Simulation summary

Gd<sub>2</sub>MnSbO<sub>7</sub> [Imma, orthorhombic] by HSE06 -> sizes of the largest moments within atomic spheres (Gd) 6.86 μB, sizes of the largest moments within atomic spheres (Mn) 3.42 μB
NaNpTaO<sub>6</sub> [P-31c, trigonal] by r2SCAN shifted to the HSE06 gap -> refractive index at 589 nm (across c) 2.18, refractive index at 589 nm (along c) 1.86
BaSnSi3O9 [P-6c2] by r2SCAN -> bulk over shear modulus 2.16, longitudinal sound speed 6.83 km/s, transverse sound speed 3.65 km/s, mean sound speed 4.08 km/s, Debye temperature 505 K, minimum lattice thermal conductivity 1.4 W/(m K)
Li3PaO4 [I4/mmm] by r2SCAN shifted to the HSE06 gap + SOC -> refractive index at 589 nm (across c) 1.89, refractive index at 589 nm (along c) 1.97